First-principles data

RuCuAl4 [I422], (100) surface, 5.9 Å film
functional: r2SCAN
average DOS within approximately ±0.2 eV of the Fermi level: 0.597 states/eV per atom

WGeSi(100) surface [Cmmm, #65], 9.3 Å thick
functional: PBEsol
average DOS within approximately ±0.2 eV of the Fermi level: 0.555 states/eV per atom

Au, (111) film, about 7 Å thick, with Ni for the outermost Au
functional: LDA
average DOS within approximately ±0.2 eV of the Fermi level: 2.228 states/eV per atom
spin polarisation near the Fermi level: -80.62 %
maximum spin magnetic moment on a single atom: 0.655 μB

HfSTe [P3m1], sheet, 2 layers
functional: vdW-DF-C09
average DOS within approximately ±0.2 eV of the Fermi level: 0.216 states/eV per atom